First-principles data

Task: estimate the r2SCAN meta-GGA result for CsI6InRb2 (No. 146) (on the lattice of CsRb2YI6).
Answer: average nearest-neighbor distance 3.195 Å and average In-site bond length (6 nearest neighbors) 2.961 Å

Task: estimate the r2SCAN meta-GGA result for O4Rb2SbTl (No. 44) (on the lattice of Rb2TlPO4).
Answer: average nearest-neighbor distance 2.108 Å and average Sb-site bond length (4 nearest neighbors) 1.865 Å

Q: What does r2SCAN meta-GGA give for CsYSSe (R3m) (on the lattice of CsScSSe)?
A: The average nearest-neighbor distance is 2.902 Å and the average Y-site bond length (6 nearest neighbors) is 2.766 Å.

Q: What does r2SCAN meta-GGA give for CdGeO4Pb (No. 26) (on the lattice of CdSnGeO4)?
A: The average nearest-neighbor distance is 2.071 Å and the average Pb-site bond length (6 nearest neighbors) is 2.170 Å.

Task: estimate the DFT (PBEsol) result for CoNiPt4 (No. 123) (+2.25% uniaxial strain along [100], other dimensions held).
Answer: average nearest-neighbor distance 2.615 Å, shortest Co nearest-neighbour distance 2.621 Å and longest Co bond length in the first coordination shell 2.761 Å

Task: estimate the r2SCAN meta-GGA result for Hf3Bi (Pm-3n) (on the lattice of Nb3Bi).
Answer: average nearest-neighbor distance 2.755 Å and average Hf-site bond length (14 nearest neighbors) 3.110 Å

Task: estimate the r2SCAN meta-GGA result for YCoAl5 (P4/mmm) (on the lattice of ScCoAl5).
Answer: average nearest-neighbor distance 2.547 Å and average Y-site bond length (12 nearest neighbors) 2.905 Å

Q: What does HSE06 hybrid DFT give for Ag2BrCs3 (No. 123) (on the lattice of Cs3Ag2I)?
A: The average nearest-neighbor distance is 3.951 Å and the average Br-site bond length (8 nearest neighbors) is 3.901 Å.